SnGaS3Cl in R-3 / G0W0@r2SCAN / calculated fundamental band gap from G₀W₀: 3.03 eV
Ba2Ge5N8 in Pmn21, against: water / G0W0@r2SCAN / calculated fundamental band gap from G₀W₀: 3.73 eV
BiKO2 in C2/c, against: water / G0W0@r2SCAN / calculated fundamental band gap from G₀W₀: 3.44 eV
NaLaSi2Te2O12 in P312 / G0W0@r2SCAN / calculated fundamental band gap from G₀W₀: 6.50 eV
HfLi2I6 in R-3 / G0W0@r2SCAN / calculated fundamental band gap from G₀W₀: 3.93 eV
Zr8Sc2O19 in P-4m2 / G0W0@r2SCAN / calculated fundamental band gap from G₀W₀: 4.80 eV
GaPbF7 in P2_1, atoms: as cut / G0W0@r2SCAN / calculated fundamental band gap from G₀W₀: 4.78 eV
Al2Ba6O9 in I4/m / G0W0@r2SCAN / calculated fundamental band gap from G₀W₀: 4.58 eV
Ta2Ba4K3Cs3O12 in Cm / G0W0@r2SCAN / calculated fundamental band gap from G₀W₀: 4.61 eV
Mg2ScAlO5 in R3m / G0W0@r2SCAN / calculated fundamental band gap from G₀W₀: 6.58 eV
ScAsO4 in P2_1/c / G0W0@r2SCAN / calculated fundamental band gap from G₀W₀: 4.44 eV
Hf3SiO8 in P-43m / G0W0@r2SCAN / calculated fundamental band gap from G₀W₀: 6.61 eV
Li2Cs3GeAsP2 in C2/m / G0W0@r2SCAN / calculated fundamental band gap from G₀W₀: 2.11 eV
K2GeAs2 in Ibam / G0W0@r2SCAN / calculated fundamental band gap from G₀W₀: 1.91 eV
MgCO3 in Cmcm / G0W0@r2SCAN / calculated fundamental band gap from G₀W₀: 8.42 eV
Mo2W2Mg3N8H2 in P-3m1 / G0W0@r2SCAN / calculated fundamental band gap from G₀W₀: 1.21 eV
zinc blende BP in F-43m, atoms: as cut / G0W0@r2SCAN / calculated fundamental band gap from G₀W₀: 2.14 eV [observed: band gap 2.0 eV (adamantine, 300 K)]
Y3ScO6 in R-3 / G0W0@r2SCAN / calculated fundamental band gap from G₀W₀: 6.80 eV
CrSn2O12P2 in P-1 / G0W0@r2SCAN / calculated fundamental band gap from G₀W₀: 5.06 eV
ZrY2Ba2Li3KO9 in C222_1 / G0W0@r2SCAN / calculated fundamental band gap from G₀W₀: 5.98 eV
BeMgCs2As2 in Ibam / G0W0@r2SCAN / calculated fundamental band gap from G₀W₀: 1.97 eV
NaBH4 in P42/nmc / G0W0@r2SCAN / calculated fundamental band gap from G₀W₀: 9.75 eV
Be3Ba4SiO6N2 in C2 / G0W0@r2SCAN / calculated fundamental band gap from G₀W₀: 4.89 eV
HgF2·H2O in Pnma / G0W0@r2SCAN / calculated fundamental band gap from G₀W₀: 4.65 eV
HfY2Ca2Si3O13 in P-1 / G0W0@r2SCAN / calculated fundamental band gap from G₀W₀: 8.01 eV
PbTiSnO6 in P-1 / G0W0@r2SCAN / calculated fundamental band gap from G₀W₀: 3.07 eV
PN2H in P2_12_12_1 / G0W0@r2SCAN / calculated fundamental band gap from G₀W₀: 7.27 eV
MgBaO2 in P3_121 / G0W0@r2SCAN / calculated fundamental band gap from G₀W₀: 5.50 eV
Na2SrO2 in P-3m1 / G0W0@r2SCAN / calculated fundamental band gap from G₀W₀: 5.24 eV
Y2LaCsF10 in I4/mmm / G0W0@r2SCAN / calculated fundamental band gap from G₀W₀: 11.69 eV
Ca2P2O7 in C2/c / G0W0@r2SCAN / calculated fundamental band gap from G₀W₀: 8.77 eV [observed: Ca2P2O7 (phase not stated): optical gap 8.3 eV]
As2Se5 in Fdd2 / G0W0@r2SCAN / calculated fundamental band gap from G₀W₀: 2.77 eV